Simulation summary

Sc₁₁Rh₄ (#225) was studied in r²SCAN, where its V/N equals 20.0 Å^3/atom. Rb3MgHg2Cl9 (P-3m1) was studied in r2SCAN+rVV10, where its V/N equals 27.4 Å^3/atom. LaInGa (#156) was studied in r²SCAN, where its V/N equals 26.9 Å^3/atom. Within r²SCAN, LaMg₆Zn₄ (#187) is found to have a V/N of 20.5 Å^3/atom.